Simulation summary

compound, space group, case, functional, remark, result
TaWS3Se, P1, "P substituting for Se (next to 2 Ta and 1 W), 1 in 4", DFT (LDA), -, DOS near E_F (about ±0.4 eV) 0.496 states/eV per atom
ZrNi2Si2, I4/mmm, "substitutional Co on the Ni site (Co_{Ni}), 1 in 10", DFT-r2SCAN, -, DOS near E_F (about ±0.4 eV) 0.526 states/eV per atom; spin polarization ratio near the Fermi energy -6.77 %; total spin magnetic moment of the cell 2.023 Bohr magnetons; maximum spin magnetic moment on a single atom 1.134 Bohr magnetons
Ba2CuF6, Cmce, -, PBEsol+U, -, maximum spin magnetic moment on a single atom 0.758 Bohr magnetons
Zr5Te4, I4/m, "substitutional Ta on the Zr site (Ta_{Zr}) (12-fold site), 10% Ta", optB88-vdW, -, DOS near E_F (about ±0.4 eV) 0.580 states/eV per atom
GaSF, Pnnm, "two-dimensional crystal, 1 layer", HSE06+D3, -, average nearest-neighbor distance ⟨d_NN⟩ 1.935 Å; thickness t measured between outermost atomic centres 4.272 Å; unit-cell edge length a 3.628 Å; b-axis length 5.093 Å
Hf5IrNi2, Fmmm, "neutral Ni-on-Hf antisite (15-fold site), 32-atom cell, from the pure elements", DFT-HSE06, doubtful: it includes the strain energy of another functional's geometry, defect formation enthalpy ΔH_f 0.69 eV
MoRh3Al2, P4/mmm, "(110) surface plane, 8.1 Å film", r2SCAN+rVV10, -, work function φ 4.77 eV
NiCuAl2, R3m, "(11-20) surface plane, 5.5 Å film", DFT-PBEsol, -, work function φ 4.46 eV
HfZn8, I4/mmm, "(110) surface, 11.7 Å film", r2SCAN+SOC, -, DOS near E_F (about ±0.2 eV) 0.372 states/eV per atom
ordered In0.2Al0.8As0.4Sb0.6, Cm, -, PET-MAD-S 1.6+D3(BJ) (machine-learned potential), -, average volume per atom 27.2 Å³ per atom
BaMnRuP2, I-4m2, "(100) surface plane, 5.8 Å film", WC, doubtful: it includes the strain energy of another functional's geometry, surface formation energy 1.61 J/m²
WNiSi, Pnma, -, DFT-PBEsol, -, average volume per atom 12.5 Å³ per atom
CdAlSbSe, R3m, "Ga substituting for Al, 12.5% Ga", mTASK, -, theoretical widest gap in the density of states around E_F 1.778 eV; theoretical HOMO-LUMO gap 1.778 eV
TiCo6Si6, P-31m, "substitutional Ga on the Si site (Ga_{Si}) (site 1 of 3), 1 in 18", TM, doubtful: it includes the strain energy of another functional's geometry, substitution energy 1.04 eV
WCoGe, P-62m, "(10-10) surface plane, 10.4 Å film", r2SCAN+rVV10, "doubtful: the cells may differ in a second way, such as a distortion that only some of them made, so their differences needn't come from the stated change", DOS near E_F (about ±0.2 eV) 0.495 states/eV per atom; spin polarization ratio near the Fermi energy 0.07 %; maximum spin magnetic moment on a single atom 1.350 Bohr magnetons
V4O9Br, Cm, middle pair, DFT-r2SCAN, doubtful: it includes the strain energy of another functional's geometry, pair interaction energy (negative = attractive) 0.229 eV
Fe5Pt3Pd2, P4/mmm, -, EAM (force field), without LO-TO splitting, highest optical phonon frequency at Γ 239 1/cm
Y3IrPd2Al3, P-62m, "(10-10) surface plane, 12.1 Å film", HISS, -, work function φ 3.04 eV
SnZrO3, R-3, "two-dimensional crystal, 1 layer", DFT (LDA), doubtful: it includes the strain energy of another functional's geometry, enthalpy of formation -2.79 eV/atom
Zr3CN2, P-6m2, "substitutional P on the N site (P_{N}) (site 1 of 2), 1 in 12", BEEF-vdW, doubtful: it includes the strain energy of another functional's geometry, substitution energy 2.48 eV
Ti4AuGaC2, P-6m2, "(11-20) surface plane, 7.6 Å film", AM05, -, work function φ 3.04 eV
orthorhombic palladium monogermanide, -, -, DFT-PBEsol, -, enthalpy of formation -0.51 eV/atom
ordered Cd0.2Hg0.4Zn0.4Te, C2, "(100) surface plane, 20.0 Å film", DFT-r2SCAN, -, ionization potential (IP) 5.55 eV
IrSbP, P2_1/c, "(010) surface plane, 9.3 Å film", TM, doubtful: it includes the strain energy of another functional's geometry, surface formation energy 1.59 J/m²
GeO2, Pna21, "neutral H interstitial, 24-atom cell, O-rich", DFT-PBEsol, -, defect formation enthalpy ΔH_f 1.27 eV
Ta2VRu5, Pbam, "(100) surface plane, 5.3 Å film", DFT-r2SCAN, -, work function φ 4.21 eV
WNi7, P-6m2, "substitutional Pt on the Ni site (Pt_{Ni}) (site 2 of 3), 1 in 21", MACE-MPA-0 (machine-learned potential), -, substitution energy -0.24 eV
CaRuCuSi2, -, "thin film exposing the (100) face, about 8 Å thick", BLYP, -, DOS near E_F (about ±0.2 eV) 0.611 states/eV per atom
Sn3Ge8Si, Pmm2, "substitutional In on the Sn site (In_{Sn}) (next to 2 Si and 2 Sn), 1 in 12", DFT-HSE06, -, theoretical HOMO-LUMO gap 0.000 eV
YRh7, Fm-3m, -, DFT (LDA), -, DOS near E_F (about ±0.4 eV) 1.058 states/eV per atom
CaY2Al9, R-3m, "substitutional W on the Ca site (W_{Ca}), 1 in 4", DFT-r2SCAN, doubtful, substitution energy 2.71 eV
GaAl6P7, R3, "substitutional Ti on the Al site (Ti_{Al}) (site 2 of 2), 1 in 12", DFT-HSE06, doubtful, theoretical widest gap in the density of states around E_F 1.693 eV